First-principles data

- TiNbSe4 in P2/m, -2% biaxial strain in the (001) plane: r²SCAN+D3(BJ) unit-cell parameter a 5.962 Å, b-axis lattice constant 3.433 Å, unit-cell parameter c 6.219 Å, density ρ 5.958 g/cc, avg. NN distance r_NN 2.545 Å, shortest Ti–neighbor distance in the first coordination shell 2.535 Å
- Al2InGa2As5 in Cm, monoclinic, -2.4% isotropic strain within the (010) plane: HSE unit-cell parameter a 20.68 Å, b-axis lattice constant 4.136 Å, unit-cell parameter c 5.627 Å, density ρ 4.895 g/cc, avg. NN distance r_NN 2.437 Å, shortest In–neighbor distance in the first coordination shell 2.581 Å
- CsYCdBr6 in P312, trigonal: r²SCAN unit-cell parameter a 7.224 Å, unit-cell parameter c 8.182 Å, density ρ 3.654 g/cc, avg. NN distance r_NN 2.889 Å
- Sn7Ge3PbSi in P3m1, trigonal: r²SCAN unit-cell parameter a 4.451 Å, unit-cell parameter c 21.82 Å, density ρ 5.697 g/cc, avg. NN distance r_NN 2.678 Å, shortest Sn–neighbor distance in the first coordination shell 2.654 Å, distance from tin to the furthest atom in its first coordination sphere 2.848 Å
- Ta3VRh4 in I4/mmm, tetragonal: r²SCAN unit-cell parameter a 5.648 Å, unit-cell parameter c 7.575 Å, density ρ 13.82 g/cc, avg. NN distance r_NN 2.752 Å
- NaCaLuH6 in P-6, hexagonal, pressure: 10 GPa: HSE unit-cell parameter a 5.453 Å, unit-cell parameter c 3.275 Å, density ρ 4.806 g/cc, avg. NN distance r_NN 2.107 Å, shortest Na–neighbor distance in the first coordination shell 2.093 Å, distance from sodium to the furthest atom in its first coordination sphere 2.093 Å
- D022 NbAl3 in I4/mmm, -2.4% biaxial strain in the (110) plane: r²SCAN unit-cell parameter a 3.802 Å, unit-cell parameter c 8.372 Å, density ρ 4.774 g/cc, avg. NN distance r_NN 2.646 Å, shortest Al–neighbor distance in the first coordination shell 2.646 Å, distance from aluminum to the furthest atom in its first coordination sphere 2.827 Å; vs experimental value: unstrained NbAl3 (DO22, I4/mmm): density = 4.5 g/cm³ (approximate); unstrained NbAl3 (I4/mmm): a = 3.841, c = 8.641 Å
- NbSnS2Se2 in P-6m2, at 0.5 GPa: r²SCAN+D3(BJ) unit-cell parameter a 3.518 Å, unit-cell parameter c 12.22 Å, density ρ 5.502 g/cc, avg. NN distance r_NN 2.603 Å, shortest Se–neighbor distance in the first coordination shell 2.686 Å, distance from selenium to the furthest atom in its first coordination sphere 2.686 Å